Computed values

K2CoSnO4 (I-4), neutral tin vacancy defect, supercell of 32 atoms | r2SCAN meta-GGA | average nearest-neighbor outward relaxation at the defect site: 0.269 Å | largest displacement magnitude among host-lattice atoms: 0.483 Å
Hf3PtAl3Ge2 (P31m), neutral Ge-on-Al antisite, 27-atom cell | r2SCAN meta-GGA | average nearest-neighbor outward relaxation at the defect site: -0.003 Å | largest displacement magnitude among host-lattice atoms: 0.217 Å